First-principles data

Within DFT (r2SCAN), the Ni2Ga3 (02-21) surface (P-3m1, No. 164) (no spin) is found to have an E_surf of 1.51 J/m2.
Within r²SCAN+rVV10, the Se5S (11-2) surface (P1, No. 1) is found to have an E_surf of 0.24 J/m2.
Within DFT (r2SCAN), the Ga32As8P23N (121) surface (I222, No. 23) is found to have an E_surf of 1.00 J/m2.
Within DFT (r2SCAN), the (120) surface of MgBeTe2 (Pna21) is found to have an E_surf of 0.34 J/m2.
the HgSiS3 (010) surface (Pnma, No. 62) was studied in DFT (r2SCAN), where its E_surf equals 0.36 J/m2.
The (120) surface of In2Ga3AlAs6 (P1) was studied in r²SCAN+rVV10, where its E_surf equals 0.72 J/m2.
Within DFT (r2SCAN), the Cs2SrBr4 (100) surface (Cmce, No. 64) is found to have an E_surf of 0.17 J/m2.
the Sr2CdWO6 (011) surface (P21/c, No. 14) was studied in r²SCAN+rVV10, where its E_surf equals 1.32 J/m2.
Within r²SCAN+U, the (11-1) surface of BaW2O6 (C2/m) is found to have an E_surf of 0.53 J/m2.
the LiMg2CdAlS5 (310) surface (Cc, No. 9) was studied in r²SCAN+rVV10 (remark: may be polar), where its E_surf equals 0.71 J/m2.
the Heusler Pd2MnAl (110) surface was studied in DFT (r2SCAN), where its E_surf equals 1.42 J/m2.
Within DFT (r2SCAN), the Zr2Co3Al (20-23) surface (P63/mmc, No. 194) is found to have an E_surf of 2.15 J/m2.
the Pt4AlGe2Si (100) surface (P21, No. 4) was studied in DFT (r2SCAN), where its E_surf equals 1.02 J/m2.
Within DFT-PBEsol, the ScCo3B2 (11-21) surface (P6/mmm, No. 191) (no spin) is found to have an E_surf of 2.82 J/m2.
Within r²SCAN+rVV10, the RuTeS (302) surface (P213, No. 198) (remark: may be polar) is found to have an E_surf of 1.51 J/m2.
Within DFT (r2SCAN), the Ba7Ta8O24 (210) surface (Pm-3m, No. 221) is found to have an E_surf of 1.40 J/m2.
Within DFT (r2SCAN), the In3TaO7 (021) surface (C2221, No. 20) (remark: perhaps lowered by a distortion) is found to have an E_surf of 0.93 J/m2.
the NdOs4P12 (310) surface (Im-3, No. 204) was studied in DFT (r2SCAN), where its E_surf equals 1.61 J/m2.
Within DFT (r2SCAN), the Ni3Ga2GeSi3 (301) surface (Cm, No. 8) (no spin) is found to have an E_surf of 1.23 J/m2.
the TaPt2 (110) surface (Cmcm, No. 63) was studied in DFT (r2SCAN), where its E_surf equals 2.28 J/m2.
the KTa8C8 (001) surface (I4/mmm, No. 139) was studied in DFT (r2SCAN), where its E_surf equals 0.59 J/m2.
the ordered Sr0.5Ca0.5HfO3 (11-20) surface (R3, No. 146) was studied in r²SCAN+rVV10, where its E_surf equals 1.63 J/m2.
The (001) surface of CuCrO4 (P-1) was studied in r²SCAN+U+rVV10, where its E_surf equals 0.33 J/m2.
the rhombohedral perovskite KNbO3 (10-10) surface was studied in r²SCAN+rVV10, where its E_surf equals 1.12 J/m2.